[r2SCAN] CMn2Si2Zr2 (I4/mmm): net magnetic moment μ = 0.9 μB/atom
[vdW-DF-C09] O3Ti2 (Ia-3), keeping the Mn2O3 lattice: net magnetic moment μ = 0.3 μB/atom
[HSE06] NpSi2 (C2/c), uniaxial strain ∥ [010]: +3.6%: net magnetic moment μ = 0.0 μB/atom
[PBEsol] CdMnTe2 (Cm), biaxially strained by +1% in the (001) plane: net magnetic moment μ = 0.0 μB/atom
[PBEsol] Co3Ta (Pmmn): net magnetic moment μ = 0.4 μB/atom
[r2SCAN] Co3FeNi (P21/m): net magnetic moment μ = 1.8 μB/atom
[PBEsol] Co3Mo2Ru7 (Pm), +4.5% [100]/[010] shear strain: net magnetic moment μ = 0.0 μB/atom
[PBEsol] CoIr2Mo (Ama2), uniaxial strain ∥ [100]: +3%: net magnetic moment μ = 0.1 μB/atom
[AM05] CoIr5 (Amm2), FM configuration: net magnetic moment μ = 0.2 μB/atom
[PBEsol] Cl3Ti, ultrathin sheet, uniaxial strain εxx = +4%, x ∥ shortest lattice vector: net magnetic moment μ = 0.2 μB/atom
[LDA] O4OsRb4 (C2/m): net magnetic moment μ = 0.2 μB/atom
[r²SCAN+rVV10] FeMoCo16 (C2/m): net magnetic moment μ = 1.7 μB/atom
[PBEsol] Ag3Co3CuPt (P-4m2): net magnetic moment μ = 0.7 μB/atom
[v2-sregTM] Cl2CoO2Sr2 (I4/mmm): net magnetic moment μ = 0.4 μB/atom
[r²SCAN+rVV10+SOC] CaCl4Mn (P2/m): net magnetic moment μ = 0.8 μB/atom
[r2SCAN] CuF6Li3 (R3) (remark: doubtful: the cells may be in different spin or electronic states, so their differences needn't come from the stated change): net magnetic moment μ = 0.2 μB/atom